Simulation summary

Q: What does r2SCAN give for an O atom (bonded to 1 In and 2 Ga at 1.86 to 2.14 Å) in InGaZnO4 (amorphous, quench rate = 3 K/ps) (quenched structure 2, no defects) (remark: such values missed their lab check; a learned potential made the glass)?
A: The C_Q (e²qQ/h) of ¹⁷O is 5.60 MHz and the quadrupolar asymmetry parameter ηQ is 0.31.